{"formula": "CsNS2O4F2 (CsFSA)", "sg": "P21/c, #14", "xc": "r²SCAN shifted to the HSE06 gap", "long-wavelength refractive index": 1.53, "electronic part of the relative permittivity (ε_el)": 2.34, "n(589 nm)": 1.54, "long-wavelength birefringence": 0.022, "birefringence at 589 nm": 0.022, "Abbe number": 72}
{"formula": "Rb2CeU3O12", "sg": "R-3m", "xc": "r²SCAN shifted to the HSE06 gap + SOC", "long-wavelength refractive index": 1.96, "electronic part of the relative permittivity (ε_el)": 3.84, "n(589 nm)": 2.03, "long-wavelength birefringence": 0.027, "birefringence at 589 nm": 0.025, "Abbe number": 16}
{"formula": "AgC2O2", "sg": "P21/c", "xc": "r²SCAN+rVV10 shifted to the HSE06 gap", "long-wavelength refractive index": 2.08, "electronic part of the relative permittivity (ε_el)": 4.33, "n(589 nm)": 2.18, "long-wavelength birefringence": 0.393, "birefringence at 589 nm": 0.465, "Abbe number": 14}
{"formula": "C6H8Cl2N2O2Zn", "sg": "Pc, #7", "xc": "r²SCAN+rVV10 shifted to the HSE06 gap", "long-wavelength refractive index": 1.66, "electronic part of the relative permittivity (ε_el)": 2.74, "n(589 nm)": 1.68, "long-wavelength birefringence": 0.157, "birefringence at 589 nm": 0.168, "Abbe number": 42}
{"formula": "Rb3La2SmS6 (rubidium lanthanum samarium sulfide)", "sg": "C2/m, #12", "xc": "r²SCAN+rVV10 shifted to the HSE06 gap", "long-wavelength refractive index": 2.13, "electronic part of the relative permittivity (ε_el)": 4.55, "n(589 nm)": 2.23, "long-wavelength birefringence": 0.102, "birefringence at 589 nm": 0.127, "Abbe number": 15}
{"formula": "BaSnV2O8 (barium tin vanadium oxide)", "sg": "C2/m, #12", "xc": "r²SCAN shifted to the HSE06 gap", "long-wavelength refractive index": 1.90, "electronic part of the relative permittivity (ε_el)": 3.59, "n(589 nm)": 1.94, "long-wavelength birefringence": 0.093, "birefringence at 589 nm": 0.099, "Abbe number": 29}
{"formula": "fluorite-type radium difluoride", "xc": "r²SCAN shifted to the HSE06 gap + SOC", "long-wavelength refractive index": 1.52, "electronic part of the relative permittivity (ε_el)": 2.33, "n(589 nm)": 1.53, "Abbe number": 89, "direct absorption onset at α = 1 μm⁻¹ [eV]": 7.98, "calculated absorption onset relative to the band gap [eV]": 0.27}
{"formula": "C16H14F6N4O6S2Te2", "sg": "P-1", "xc": "r²SCAN+rVV10 shifted to the HSE06 gap", "long-wavelength refractive index": 2.00, "electronic part of the relative permittivity (ε_el)": 4.00, "n(589 nm)": 2.74, "long-wavelength birefringence": 0.766, "birefringence at 589 nm": 2.088, "direct absorption onset at α = 1 μm⁻¹ [eV]": 2.08}
{"formula": "aurivilliusite (Hg2OI)", "xc": "r²SCAN+rVV10 shifted to the HSE06 gap", "long-wavelength refractive index": 2.61, "electronic part of the relative permittivity (ε_el)": 6.82, "n(589 nm)": 3.03, "long-wavelength birefringence": 0.466, "birefringence at 589 nm": 0.659, "direct absorption onset at α = 1 μm⁻¹ [eV]": 1.99}
{"formula": "Cs2CuICl6", "sg": "I4/mmm, #139", "xc": "r²SCAN+rVV10 shifted to the HSE06 gap", "long-wavelength refractive index": 3.37, "electronic part of the relative permittivity (ε_el)": 11.4, "long-wavelength birefringence": 1.626, "birefringence at 589 nm": 2.268, "direct absorption onset at α = 1 μm⁻¹ [eV]": 0.80, "calculated absorption onset relative to the band gap [eV]": 0.07}
{"formula": "Sr3Mn2O6 (strontium manganese oxide)", "sg": "R-3c, #167", "xc": "r²SCAN+U shifted to the HSE06 gap", "long-wavelength refractive index": 2.06, "electronic part of the relative permittivity (ε_el)": 4.25, "n(589 nm)": 2.14, "long-wavelength birefringence": 0.110, "birefringence at 589 nm": 0.145, "Abbe number": 17}
{"formula": "Rb14Ba2O9", "sg": "P-3", "xc": "r²SCAN+rVV10 shifted to the HSE06 gap", "long-wavelength refractive index": 1.78, "electronic part of the relative permittivity (ε_el)": 3.17, "n(589 nm)": 1.85, "long-wavelength birefringence": 0.004, "birefringence at 589 nm": 0.006, "direct absorption onset at α = 1 μm⁻¹ [eV]": 3.18}